{"compound": "AgGa3Ir4", "space_group": "P4/mmm, #123", "method": "PET-MAD-S 1.6 (machine-learned potential)", "remark": "without LO-TO splitting", "ω_max(Γ) [cm^-1]": 238}
{"compound": "Zr2TiCo2Si3", "space_group": "Cmc21", "system": "-1% biaxial strain in the (001) plane", "method": "BEEF-vdW", "electronic density of states near the Fermi level (within about 0.4 eV) [states/eV per atom]": 0.790}
{"compound": "Rh", "space_group": "Cmcm", "method": "MEAM (force field)", "ΔE vs. FCC [meV per atom]": 133.9}
{"compound": "RbNa2VO4", "space_group": "I-42m", "method": "r2SCAN meta-GGA", "mean atomic volume [Å^3/atom]": 15.6}